| Compound | Space group | Theory | Remark | Conduction-band effective mass [m_0] |
|---|---|---|---|---|
| NaLiBe2Sb2 | P-3m1 | DFT-PBEsol | - | 0.35 |
| ZnSiO3 | P-1 | optB88-vdW | - | 0.42 |
| BiBr5IInNa2 | P1, #1 | MS-B86bl | doubtful | 0.66 |
| MgAg2SiSSe3 | Cm | BLYP | - | 0.14 |
| CaAl2Ge2O8 | P-3 | SCAN | - | 0.44 |
| Al8AsN7 | F-43m, #216 | SCAN+rVV10 | doubtful: the gap is so narrow that the bands may be inverted | 0.28 |
| MnNiO6Pd | P312, #149 | rVV10 | - | 0.88 |
| gallium niobate | F-43m, #216 | mBEEF | - | 0.79 |